Computed values

Q: What does r²SCAN give for a Hf atom occupying a W lattice site in C2N3Nb4W (space group P-6m2) (1 in 4)?
A: The a is 2.980 Å, the lattice parameter c is 14.35 Å, the mean dopant–neighbour distance over the 6 closest atoms is 2.224 Å and the relative variation of the volume per atom is 0.633 %.

Q: What does r²SCAN give for a Zn atom occupying a Si lattice site in hexagonal yttrium disilicide (1 in 16)?
A: The a is 4.066 Å, the lattice parameter c is 4.000 Å, the mean dopant–neighbour distance over the 3 closest atoms is 2.364 Å and the relative variation of the volume per atom is -0.211 %.